Simulation summary

Formula, Space group, System, experiment, Theory, Result
Co2Pt3Si10, I4/mmm, +1.2% biaxial strain in the (001) plane, -, DFT-r2SCAN, lattice parameter a 3.906 angstrom; unit cell dimension c 28.64 angstrom; crystal density 7.478 g/cm^3; average nearest-neighbor distance 2.381 angstrom; shortest Si–X distance (X in the first shell) 2.326 angstrom; distance from silicon to the furthest atom in its first coordination sphere 2.762 angstrom
trigonal In3Ga5N4As4, P3m1, -0.75% [1-100] uniaxial strain, -, DFT-PBE, lattice parameter a 3.734 angstrom; unit cell dimension c 25.17 angstrom; crystal density 5.702 g/cm^3; average nearest-neighbor distance 2.228 angstrom; shortest In–X distance (X in the first shell) 2.169 angstrom; distance from indium to the furthest atom in its first coordination sphere 2.618 angstrom
tetragonal ditantalum pentoxide (Ta2O5), I4/mmm, -, Ta2O5 (phase not stated): density = 8.2 g/cm³ (given as specific gravity), DFT-PBE, lattice parameter a 5.295 angstrom; unit cell dimension c 9.631 angstrom; crystal density 5.436 g/cm^3; average nearest-neighbor distance 1.923 angstrom; shortest Ta–X distance (X in the first shell) 1.900 angstrom; distance from tantalum to the furthest atom in its first coordination sphere 1.940 angstrom
orthorhombic ZrTi9Ge6, Amm2, biaxially strained by -0.8% in the (010) plane, -, DFT-PBEsol, lattice parameter a 5.137 angstrom; unit cell dimension b 13.32 angstrom; unit cell dimension c 7.400 angstrom; crystal density 6.280 g/cm^3; average nearest-neighbor distance 2.571 angstrom; shortest Zr–X distance (X in the first shell) 2.672 angstrom